crystal; symmetry; case; theory; remark; E_surf [J m⁻²]
LiCl2; P-1; (100) surface, 14.0 Å film; HISS; doubtful: it includes the strain energy of another functional's geometry; 0.11
V2MoFe; Fm-3m; (110) surface, 8.3 Å film; HISS+SOC; doubtful: it includes the strain energy of another functional's geometry; 3.46
SrAl; No. 194; (10-10) face, 11.6 Å thick; MS-PBEl; doubtful: it includes the strain energy of another functional's geometry; 0.81
IrCo2Al4; R-3m; (0001) surface, 12.9 Å film; vdW-DF; -; 1.70
SrCaTi2O6; No. 121; (100) face, 10.8 Å thick; rigid-ion Morse (force field); -; 1.58
Mg2LaPd; Cmcm; (110) surface, 11.9 Å film; PET-MAD-S 1.6 (machine-learned potential); -; 1.05
Cu7Zn2Ga2; Imm2; (010) surface, 16.2 Å film; DFT (LDA); doubtful: it includes the strain energy of another functional's geometry; 1.88
Y3PSb2; I4/mmm; (100) surface, 6.3 Å film; hybrid DFT (HSE06); doubtful: it includes the strain energy of another functional's geometry; 1.25
ScHfIrCu; No. 216; (110) face, 11.4 Å thick; r²SCAN+D3(BJ); -; 1.97
Sc4Co2Cu; R-3m; (0001) surface, 21.1 Å film; hybrid DFT (HSE06); doubtful: it includes the strain energy of another functional's geometry; 1.16
BaCa2Sn; No. 63; (001) face, 13.5 Å thick; HSE03+SOC; doubtful: it includes the strain energy of another functional's geometry; 0.59
Pd2Au2Ag3; No. 12; (001) face, 12.5 Å thick; EAM (force field); -; 1.17
TiSnS4; P21/c; (001) surface, 9.1 Å film; HISS; doubtful: it includes the strain energy of another functional's geometry; -0.37
Cs3K2AuAs2; R-3m; (11-20) surface, 11.9 Å film; DFT (PBEsol); -; 0.30
SnS2; I-42d; (110) surface, 8.1 Å film; hybrid DFT (HSE06); -; 0.56
TaH2 (tantalum dihydride); No. 225; (111) face, 15.6 Å thick; DFT (PBEsol); -; 1.27
Sc4AsSe4; No. 87; (110) face, 6.0 Å thick; GAM; -; 0.68
Pd2CuIn; I4/mmm; (100) surface, 4.1 Å film; PET-OMat-S (machine-learned potential); -; 1.23
clinopyroxene CaZnGe2O6; C2/c; (001) surface, 5.2 Å film; DFT (r2SCAN); -; 1.00
BaCaTe4; No. 125; (100) face, 10.3 Å thick; DFT (r2SCAN); -; 0.42
ZrWMoN2; Cc; (010) surface, 7.8 Å film; hybrid DFT (HSE06); doubtful: it includes the strain energy of another functional's geometry; 2.56
Ti3Au5; No. 123; (110) face, 4.8 Å thick; DFT (r2SCAN); -; 1.21
TiV6Mo5; No. 65; (010) face, 19.4 Å thick; PET-OMat-S (machine-learned potential); -; 2.55
Li9BiSb2; No. 71; (001) face, 20.8 Å thick; PET-MAD-S 1.6 (machine-learned potential); -; 0.59
Sr2InSn; Fm-3m; (110) surface, 5.6 Å film; DFT (PBEsol); -; 0.55
WPd12; No. 204; (001) face, 11.0 Å thick; EAM (force field); -; 1.75
ScHfP2; No. 166; (10-10) face, 6.4 Å thick; optB88-vdW; doubtful: it includes the strain energy of another functional's geometry; 2.23
BaSr2Pd; No. 63; (001) face, 20.7 Å thick; HSE12s; doubtful: it includes the strain energy of another functional's geometry; 0.33
InGa4As4Sb; No. 44; (100) face, 6.2 Å thick; DFT (PBEsol); -; 0.65
BaAuSn; No. 194; (11-20) face, 9.4 Å thick; r²SCAN+SOC; -; 0.70
Ta2W; No. 164; (11-20) face, 9.1 Å thick; HISS; doubtful: it includes the strain energy of another functional's geometry; 3.18
La2CoAlO6; R-3; (11-20) surface, 5.4 Å film; DFT (PBEsol); doubtful; 1.26